First-principles data

Q: What does HSE06 give for WMoRu3Ag3 (Amm2, no. 38) (with the lattice vectors of WMoRu3Ir3)?
A: The theoretical band gap E_g is 0.0 eV.

Q: What does HSE06+D3(BJ) give for Zr2TiS3H3Br3 (Cm)?
A: The theoretical band gap E_g is 2.2 eV.

Task: estimate the SCAN result for Ca2SnGeP4 (I-4, no. 82).
Answer: theoretical band gap E_g 1.2 eV

Q: What does DD-RSH-CAM give for K2HgSiSSe3 (Cm)?
A: The theoretical band gap E_g is 2.1 eV.